- OH-terminated SiO2(101) (α-cristobalite, single silanols, 4.9 OH nm⁻²), etch step (*CH2)(*O)2SiF + HF(g) + NH3(g) → (*CH2)(*O)SiF2 + *OH + NH3(g) (HF breaking the Si-O back bond, with NH3 as the proton's relay; CH2 in place of one of the site's O neighbours), supercell cross-section 1.63 nm²: rev-vdW-DF2//r2SCAN+rVV10 (remark: r2SCAN+rVV10 missed its lab check on barriers; a better way to the gas may need less; a lower adsorbed state, with the proton already passed, may exist) effective barrier (largest energy rise from an earlier to a later state along the pathway, including desorption) 1.76 eV